DFT results

rhombohedral Si5C2Ge3 (R3m, #160) (under 8 GPa pressure) was studied in GFN1-xTB (tight binding), where its DOS near EF (about ±0.2 eV) equals 0.141 states/eV per atom.
tetragonal PtPd2Al (P4/mmm, #123) was studied in r2SCAN+SOC, where its DOS near EF (about ±0.2 eV) equals 0.731 states/eV per atom and its avg. Fermi velocity vF equals 3.654 10⁵ m/s.
Within r2SCAN+D3(BJ), 3R-tantalum disulfide (biaxially strained by +2% in the (0001) plane, cell otherwise fixed) is found to have a DOS near EF (about ±0.2 eV) of 0.806 states/eV per atom, an avg. Fermi velocity vF of 2.479 10⁵ m/s, a total energy per atom referenced to zero strain of 13.21 meV/atom and a ⟨σ∥⟩ (tension positive) of 5.232 GPa.
Within GGA-PBEsol, orthorhombic CrRh2 (Immm, #71) (lattice parameters set to MoRh2 values) is found to have a DOS near EF (about ±0.2 eV) of 1.423 states/eV per atom, an avg. Fermi velocity vF of 3.002 10⁵ m/s, a spin polarization near the Fermi level of 2.96 % and a maximum spin magnetic moment on a single atom of 0.267 μ_B.
Within GGA-PBEsol, In4GaAsBi4 (R3m) is found to have a DOS near EF (about ±0.2 eV) of 0.121 states/eV per atom, a polycrystalline shear modulus in the Voigt-Reuss-Hill approximation of 15.81 GPa, a Young's modulus (Voigt–Reuss–Hill average) of 41.84 GPa, a second-order elastic constant C11 of 62.32 GPa, a second-order elastic constant C12 of 29.36 GPa and a second-order elastic constant C13 of 25.66 GPa.
Within AM05, cubic HfTiMn4 (F-43m, #216) is found to have a DOS near EF (about ±0.2 eV) of 1.138 states/eV per atom, a spin polarization near the Fermi level of 26.55 % and a maximum spin magnetic moment on a single atom of 0.670 μ_B.
tetragonal HfTa2Mo (P4/mmm, #123) (lattice parameters set to TiTa2Mo values) was studied in GGA-PBEsol, where its DOS near EF (about ±0.2 eV) equals 1.196 states/eV per atom, its avg. Fermi velocity vF equals 4.575 10⁵ m/s, its direction-averaged Drude plasma frequency equals 7.109 eV, its basal-plane Drude plasma energy ħω_p equals 7.482 eV, its unscreened plasma frequency along c equals 6.295 eV and its ρ0λ averaged over transport directions equals 5.487 10⁻¹⁶ Ω m².
orthorhombic BaSrAg4Ge2Si2 (Amm2, #38) ((001) plane strained biaxially by +3%) was studied in WC, where its DOS near EF (about ±0.2 eV) equals 0.351 states/eV per atom.
Within GGA-PBEsol, B20 PtAl ((111) plane strained biaxially by -1.6%) is found to have a DOS near EF (about ±0.2 eV) of 0.197 states/eV per atom, a total energy per atom referenced to zero strain of 7.423 meV/atom and a ⟨σ∥⟩ (tension positive) of -5.249 GPa.
rhombohedral AgInAu2Sn2 (R3m, #160) was studied in AM05, where its DOS near EF (about ±0.2 eV) equals 0.323 states/eV per atom.
trigonal Ni3Co2Cu (P-3m1, #164) (lattice parameters set to Ti3Co2Cu values) was studied in WC, where its DOS near EF (about ±0.2 eV) equals 2.126 states/eV per atom, its spin polarization near the Fermi level equals -82.63 % and its maximum spin magnetic moment on a single atom equals 1.993 μ_B.
Within DFT-LDA, CrAsSiO (P4/nmm) (remark: doubtful) is found to have a DOS near EF (about ±0.2 eV) of 0.307 states/eV per atom.